DFT results

Formula; Space group; Functional; Remark; me* [m0]
rhombohedral SSb₂SeTe; R3m; PBE+D3(BJ); -; 0.30
Ag3VO4; P-1; GGA-PBEsol; doubtful: it relaxed to a cell whose proportions differ from the given one's by over 8%; 1.23